compound; system; method; remark; result
In at the fcc Cu Σ5 (210)[001] symmetric tilt GB; substituting for Cu 1.1 Å from the boundary plane, one solute atom per 0.86 nm²; r²SCAN; this method missed its lab check; segregation energy ΔE_seg from a bulk Cu substitutional site (negative if bound) -0.23 eV
interfacial Al at coincident Cu(111)/3C-SiC(-1-1-1) (C-terminated); substituting on the most compressed Cu site, one solute atom per 0.72 nm², matched at 13:9 surface cells, rotated by 13.9°, SiC strained by -1.4% and -1.4%; r²SCAN; "not checked against measurements; an idealized interface, with no sites tried inside the SiC"; segregation energy ΔE_seg from a bulk Cu substitutional site (negative if bound) -0.25 eV
Al segregant at the N-terminated Cu(111)/TiN(111) coincidence interface; one solute atom per 0.66 nm², matched at 4:3 surface cells, rotated by 30°, TiN strained by -2.4% and -2.4%; r²SCAN; "not checked against measurements; an idealized interface, with no sites tried inside the TiN"; minimum segregation energy over all sites, relative to a substitutional site in bulk Cu (negative if bound) -0.50 eV
W at the Cu(111)/bcc Ta(110) coincidence interface; substituting on the most compressed Cu site, one solute atom per 0.78 nm², matched at 14:10 surface cells, rotated by 10.2°, Ta strained by 3.1% and -2.7%; r²SCAN; "not checked against measurements; an idealized interface, with no sites tried inside the Ta"; segregation energy ΔE_seg from a bulk Cu substitutional site (negative if bound) -0.17 eV
P segregant at the O-terminated Cu(111)/SiO2(0001) coincidence interface (SiO2 as α-quartz); substituting on the most compressed Cu site, one solute atom per 0.66 nm², matched at 4:1 surface cells, rotated by 0°, SiO2 strained by 2.8% and 2.8%; r²SCAN; "not checked against measurements; an idealized interface, with no sites tried inside the SiO2"; segregation energy ΔE_seg from a bulk Cu substitutional site (negative if bound) 0.13 eV
sulfur at the coincidence-lattice interface of copper (111) with the nitrogen-terminated (0001) face of WC-type TaN; substituting for Cu 1.4 Å from the interface plane, one solute atom per 0.66 nm², matched at 4:3 surface cells, rotated by 30°, TaN strained by -0.6% and -0.6%; r²SCAN; "not checked against measurements; an idealized interface, with no sites tried inside the TaN"; segregation energy ΔE_seg from a bulk Cu substitutional site (negative if bound) 0.17 eV